{"formula": "monoclinic InAl3P2Sb2", "sg": "Cm", "xc": "PBEsol+SOC", "calculated band gap [eV]": 0.54}
{"formula": "orthorhombic intermetallic TaPt", "sg": "Pmma", "xc": "HISS+SOC", "volume [Å³/atom]": 16.0}
{"formula": "monoclinic ZnGa2GeN4", "sg": "Pm", "xc": "LDA", "volume [Å³/atom]": 11.1}
{"formula": "trigonal indium aluminum nitride In2AlN3", "sg": "P3m1", "xc": "PBEsol", "volume [Å³/atom]": 13.7}
{"formula": "NaPbIrH6", "sg": "P3m1", "xc": "RPA@r²SCAN", "energy of formation [eV/atom]": -0.07}
{"formula": "isokite (CaMgPO4F)", "case": "sheared by +3.38% between the [100] and [010] axes", "xc": "PBEsol", "remark": "without LO-TO splitting", "top optical phonon [cm-1]": 1042}
{"formula": "cubic intermetallic Co4Hf3Ga", "sg": "Im-3m", "xc": "HSE06", "calculated band gap [eV]": 0.00}
{"formula": "trigonal SrNiSeO6", "sg": "P312", "case": "at a pressure of 6 GPa", "xc": "B3PW91", "calculated band gap [eV]": 3.40}